Computed values

gaseous NHSiMe3, name: trimethylsilylaminyl radical
functional: ωB97X-D3(BJ)
internuclear distance of the C–H bond: 1.101 Å
minimum bond length d_min(Si–C): 1.864 Å
maximum bond length d_max(Si–C): 1.874 Å
d(Si–N): 1.768 Å
internuclear distance of the N–H bond: 1.024 Å

H added to a threefold-coordinated C atom (bonded to three Si) near the interface of SiO2 with the polar surfaces of 4H-SiC (model 3), in the 4H-SiC, 0.9 Å away from interface 2 with SiO2, C face (000-1)
functional: r2SCAN meta-GGA
remark: one site in one model; this method missed its lab check
r(C-H) at charge 0: 1.099 Å
harmonic C-H stretching-mode wavenumber (q = 0): 3011 cm-1
anharmonic carbon-hydrogen stretching wavenumber, charge 0: 2892 cm-1
C-D stretch frequency in the harmonic approximation, charge state 0: 2210 cm-1
anharmonic C-deuterium stretching vibrational frequency in the 0 charge state: 2146 cm-1